Calculated properties

Task: estimate the DFT-PBEsol result for KLiInAs in R3m.
Answer: formation energy -0.38 eV per atom

Q: What does MACE-MPA-0 (machine-learned potential) give for Cu6SnWS8 in F-43m?
A: The formation energy is -0.40 eV per atom.